When TaCl₅ on the clean rutile TiO₂(110) surface (coverage 0.87 per nm², reacted: split into TaCl4 (on O and Ti) and Cl (on Ti), 1 Ta-Cl bond opened) is calculated with RPBE-D3//r²SCAN+rVV10 (remark: not checked against measurements; depends on the slab's thickness; other products may be lower), the reactive adsorption energy relative to the gas-phase molecule (negative = exothermic) is -2.19 eV.

When SiH2Cl2 adsorbed on bare RuO2(110) (coverage 0.85 per nm², reacted: split into SiHCl (on O and Ru), H (on O) and Cl (on Ru), 1 Si-H and 1 Si-Cl bonds opened) is calculated with rev-vdW-DF2 (remark: the same calculation in r2SCAN+rVV10 missed its lab check; other products may be lower), the reactive adsorption energy relative to the gas-phase molecule (negative = exothermic) is -3.58 eV.

When ZnEt2 adsorbed on AlN(0001), with three F for every four top Al atoms (coverage 1.00 per nm², reacted: split into ZnC2H5 (on F) and C2H5 (on Al), 1 Zn-C bond opened) is calculated with ωB97M-V//r²SCAN+rVV10 (remark: not checked against measurements; the slab has an unscreened polarization field; other products may be lower), the reactive adsorption energy relative to the gas-phase molecule (negative = exothermic) is -3.03 eV.

We ran ωB97M-V//r²SCAN+rVV10 on Zr(NMe2)4 adsorbed on hydroxylated bixbyite In2O3(111), with 3.4 bridging OH per nm² (coverage 0.56 per nm², reacted: ZrC8H25N4 (with H from the surface, on In and O)) (remark: not checked against measurements; other products may be lower) and found that its reactive adsorption energy relative to the gas-phase molecule (negative = exothermic) is -3.08 eV.

We ran RPBE-D3//r²SCAN+rVV10 on SiH(NMe2)3 adsorbed on bare β-Si3N4(0001) (coverage 0.67 per nm², reacted: split into SiC6H18N3 (on N and Si) and H (on N), 1 C-H bond opened) (remark: not checked against measurements; the surface is metastable, as it has a lower form; other products may be lower) and found that its reactive adsorption energy relative to the gas-phase molecule (negative = exothermic) is -5.52 eV.

When SiHMe3 adsorbed on Si0.5Ge0.5(100), with OH on each dimer's Si and H on its Ge, on alternate sides of the row (coverage 0.82 per nm², reacted: split into SiC3H10O (with OH from the surface, unbound) and H (on Si), 1 Si-H bond opened) is calculated with ωB97M-V//r²SCAN+rVV10 (remark: not checked against measurements; one random arrangement of the alloy; other products may be lower), the reactive adsorption energy relative to the gas-phase molecule (negative = exothermic) is -0.90 eV.

When SiMe2Cl2 adsorbed on bare monoclinic HfO2(-111) (coverage 0.76 per nm², reacted: split into SiC2H6Cl (on Hf and O) and Cl (on Hf), 1 Si-Cl bond opened) is calculated with RPBE-D3//r²SCAN+rVV10 (remark: not checked against measurements; other products may be lower), the reactive adsorption energy relative to the gas-phase molecule (negative = exothermic) is -2.13 eV.

We ran r²SCAN+rVV10 on ZnEt2 adsorbed on Pt(111), with a quarter layer of O in fcc hollows (2×2) (coverage 0.94 per nm², reacted: split into ZnC2H5 (on O and Pt) and C2H5 (on O), 1 Zn-C bond opened) (remark: not checked against measurements; other products may be lower) and found that its reactive adsorption energy relative to the gas-phase molecule (negative = exothermic) is -3.29 eV.

When HBr adsorbed on bare tetragonal SrTiO₃(001) with TiO₂ termination (coverage 0.83 per nm², reacted: split into Br (on Ti) and H (on O), 1 Br-H bond opened) is calculated with r²SCAN+rVV10 (remark: not checked against measurements; the real surface's reconstruction is left out; other products may be lower), the reactive adsorption energy relative to the gas-phase molecule (negative = exothermic) is -1.97 eV.

We ran rev-vdW-DF2//r²SCAN+rVV10 on ClF3 adsorbed on bare hexagonal La2O3(0001) (coverage 0.83 per nm², reacted: split into FCl (on La) and 2 × F (on La), 2 Cl-F bonds opened) (remark: not checked against measurements; other products may be lower) and found that its reactive adsorption energy relative to the gas-phase molecule (negative = exothermic) is -4.00 eV.

When EtSH adsorbed on hydroxylated α-Al2O3(1-102), with 4.1 terminal OH and 4.1 bridging OH per nm² (coverage 0.82 per nm², reacted: split into C2H5S (on Al) and H (on O), 1 S-H bond opened) is calculated with rev-vdW-DF2//r²SCAN+rVV10 (remark: not checked against measurements; other products may be lower), the reactive adsorption energy relative to the gas-phase molecule (negative = exothermic) is -1.06 eV.

We ran RPBE on AsH₃ on the clean Ti-terminated TiN(111) surface (coverage 1.08 per nm², reacted: split into As (on Ti) and 3 × H (on Ti), 3 As-H bonds opened) (remark: the same calculation in r2SCAN+rVV10 missed its lab check; the slab's magnetism is unchecked; other products may be lower) and found that its reactive adsorption energy relative to the gas-phase molecule (negative = exothermic) is -6.03 eV.

We ran r²SCAN+rVV10 on Re(0001) with adsorbed BCl₃ and no other surface species or termination layer (coverage 0.95 per nm², reacted: split into BCl2 (on Re) and Cl (on Re), 1 B-Cl bond opened) (remark: this method missed its lab check; other products may be lower) and found that its reactive adsorption energy relative to the gas-phase molecule (negative = exothermic) is -2.66 eV.

When NH2 adsorbed on Ge(111), with one H on each top Ge atom (coverage 0.80 per nm², reacted: NH3 (with H from the surface, unbound)) is calculated with RPBE-D3//r²SCAN+rVV10 (remark: not checked against measurements; other products may be lower), the reactive adsorption energy relative to the gas-phase molecule (negative = exothermic) is -1.99 eV.

We ran ωB97M-V//r²SCAN+rVV10 on SiHMe3 adsorbed on bare Cu2O(111) (coverage 0.81 per nm², reacted: split into SiC3H9 (on O) and OH (with O from the surface, unbound), 1 Si-H bond opened) (remark: not checked against measurements; other products may be lower) and found that its reactive adsorption energy relative to the gas-phase molecule (negative = exothermic) is -2.09 eV.

When SiHCl₃ adsorbed on the hydroxylated (0001) surface of wurtzite ZnO with 5.6 bridging OH per nm² (coverage 0.92 per nm², reacted: split into SiHCl2 (on O) and Cl (on Zn), 1 Si-Cl bond opened) is calculated with RPBE-D3//r²SCAN+rVV10 (remark: not checked against measurements; the slab has an unscreened polarization field; other products may be lower), the reactive adsorption energy relative to the gas-phase molecule (negative = exothermic) is -3.11 eV.